* Ga2Al (P4/mmm), (001) surface, 18.4 Å film: HSE06 hybrid DFT (remark: doubtful) work function 4.24 eV
* Mo₂Se₃Te (Pm), freestanding sheet, 3 layers: DFT-LDA (remark: doubtful) work function 5.39 eV
* FeCoPt(110) surface (I4mm), 9.5 Å film: HSEsol work function 4.68 eV
* PdAg₄Sn, (100)-oriented slab, about 9 Å thick (on the ordered crystal's own axes), with Cu for the outermost Ag: DFT (PBEsol) work function 4.77 eV
* IrNi₃B₂(001) surface (C2/m), 12.0 Å film: DFT (PBEsol) work function 4.75 eV
* TaW₆(100) surface (I4/mmm), 7.9 Å film: HSE06 hybrid DFT work function 4.13 eV
* YRhPdZn(110) surface (F-43m), 11.4 Å film: HLE17 work function 3.81 eV
* ZrTi₂V₂N₅(110) surface (I4/mmm), 4.2 Å film: DFT (PBEsol) work function 2.96 eV
* NbS₂ (R3m), freestanding sheet, 1 layer: DFT (PBEsol) work function 5.35 eV
* HfNb₂Sb(001) surface (Cmcm), 3.6 Å film: AM05 work function 3.27 eV
* TaPd₅Zn₄(110) surface (P4/mmm), 4.0 Å film: vdW-DF2 work function 4.79 eV
* HfZrNbS6 (P312), sheet, 4 layers: r2SCAN meta-GGA work function 5.47 eV
* Ca3RhIn3Ge2 (P-62m), (10-10) surface, 6.3 Å film: WC work function 3.03 eV
* Ca₂MnI₆, Mn-site Cu (Cu_Mn) in a sheet, 1 in 4: r2SCAN+rVV10 work function 6.15 eV
* Sc2InN3 (P4/nmm), (100) surface, 4.8 Å film: DFT (PBEsol) (remark: doubtful) work function 3.98 eV
* Sr₂Ni₃, (110)-oriented slab, about 9 Å thick, with La for the outermost Sr: r2SCAN meta-GGA work function 2.98 eV
* MnPd₂Ga(100) surface (I4/mmm), 7.9 Å film: HSE06 hybrid DFT work function 4.27 eV
* YbNi2Ge2 (I4/mmm), (100) surface, 6.0 Å film: TASK work function 3.57 eV
* La₂Rh₂Bi(100) surface (P4/mbm), 3.8 Å film: DFT (PBEsol) work function 2.61 eV
* Ti₃Ir₂NiIn₂Al, (010)-oriented slab, about 13 Å thick (on the ordered crystal's own axes), with Pb for the outermost In: DFT-LDA work function 4.11 eV
* CeCoSb₂(101) surface (P4/nmm), 11.8 Å film: GAM (remark: doubtful) work function 4.16 eV
* Ti₂TaAl₃(010) surface (Cmmm), 11.9 Å film: HSE06 hybrid DFT work function 3.99 eV
* W₂CoNi(010) surface (C2/m), 8.3 Å film: HISS work function 3.84 eV
* AgZn4 (C2/m), (001) surface, 11.6 Å film: DFT (PBEsol) work function 4.25 eV